Calculated properties

Compound  Symmetry  Case  Functional  Remark  Result
Fe4Ni2Pd  #2  -  PBEsol+DMFT  -  largest paramagnetic-state d-shell local moment at long times 2.273 μ_B; largest instantaneous d-electron local moment 2.622 μ_B
AgAl3Sc4  #47  neutral antisite Al on the Sc sublattice (next to 4 Ag and 4 Al), 32-atom cell, chemical potentials of the pure elements  rMS-RPBEl  doubtful: it includes the strain energy of another functional's geometry  E_f 0.50 eV
BiSb5Te9  #156  -  rev-vdW-DF2  -  calculated E_LUMO − E_HOMO 0.000 eV
Ge2O8SiSn  #10  -  r2SCAN  -  hole effective mass m_h* harmonically averaged over directions 1.413 mₑ; maximum zone-centre vibrational frequency of the computational cell 876.1 cm^-1
Ge3OZr5  #193  neutral Zr-site vacancy (17-fold site), 36-atom cell, chemical potentials of the pure elements  r2SCAN  -  E_f 2.63 eV
N2ScY  #47  -  SevenNet-l3i5 (machine-learned potential)  -  shear modulus (VRH average) 117.0 GPa; Hill Young's modulus E_H 285.6 GPa; isotropic Poisson ratio (VRH) 0.221; polycrystalline P-wave velocity 8.015 km/s; shear sound speed (polycrystalline) 4.798 km/s; Debye temperature (elastic) 668.4 K
Ta3Nb2TiC6  P1  neutral Ta vacancy (site 2 of 3), 24-atom cell  HSE06  -  density of electronic states g(E) within roughly 0.4 eV on either side of the Fermi level 0.217 states/eV per atom
TiHf2NbO8  Pmm2  Ta substituting for Hf (site 2 of 2), 1 in 4  SCAN+rVV10  -  density of electronic states g(E) within roughly 0.4 eV on either side of the Fermi level 0.134 states/eV per atom
PbSeO4  P21/c  (001) surface, 3.5 Å film  HSE06  -  average distance from each atom to its closest neighbor 1.764 Å; extent of the slab's atomic coordinates along the surface normal 3.013 Å; shortest nearest-neighbor distance 1.636 Å
IrRhZnAl  F-43m  (110) surface, 6.3 Å film  PBEsol+DMFT  -  calculated E_gap 0.00 eV
Hf2BN  Cmcm  neutral Hf vacancy (5-fold site), 32-atom cell, from the pure elements  PBEsol  -  E_f 2.97 eV
As2BaIrRu  -  film with its surfaces parallel to the (100) planes, about 8 Å thick, with rhodium in place of the outermost ruthenium  MGGAC  -  density of electronic states g(E) within roughly 0.2 eV on either side of the Fermi level 0.490 states/eV per atom